Simulation summary

At the r2SCAN+rVV10 level, an isolated Ru adatom on W(110) with 25% Mo in the top layer (remark: the added element's arrangement is assumed) shows a shortest interatomic distance to W at the equilibrium adsorption site (lowest in energy) of 2.40 angstrom, a height above the topmost atom of the clean surface at the most stable adsorption site of 1.78 angstrom, a q_Bader at the most stable adsorption site of -0.65 e and an adatom local spin magnetic moment, magnitude, by Hirshfeld analysis at the energetically most favorable site of 0.00 Bohr magnetons. At the r2SCAN ΔSCF on r2SCAN+rVV10 geometries level, a surface Si atom (bonded to 3 Si, and to C of the adsorbate; 0.3 Å below the adsorbate-free surface's top heavy atom; one of 2 alike) beside intact adsorbed benzotriazole on bare Si(100) in the p(2×2) buckled-dimer reconstruction (surface coverage 0.85 nm⁻²) (remark: its lab check passed, but had no case like this) shows an E_B(Si 2p3/2) (adsorbate-free surface E_vac = 0, calibrated to one experimental line) of 104.42 eV, a Si 2p3/2 BE shift from the substrate signal of 0.18 eV, a ΔBE_initial(Si 2p3/2) vs. substrate peak of 0.18 eV and a core-hole screening contribution to the Si 2p3/2 BE shift relative to the substrate signal of 0.00 eV.